Simulation summary

formula & system & functional & remark & ⁷¹Ga quadrupole coupling constant (C_Q) [MHz] \\
\hline
amorphous-phase InGaZnO$_{4}$ & Ga atom (bonded to 5 O; 3.90 Å from the defect) at an O vacancy (charge 0; the missing O was bonded to 2 In, 1 Ga and 1 Zn; nearest metals Ga at 1.4 Å, In at 2.0 Å, Zn at 2.5 Å, In at 2.7 Å and Zn at 3.2 Å) & LAK on r²SCAN geometries & such values missed their lab check; a learned potential made the glass; the sign means little, as η is near 1 & -7.8 \\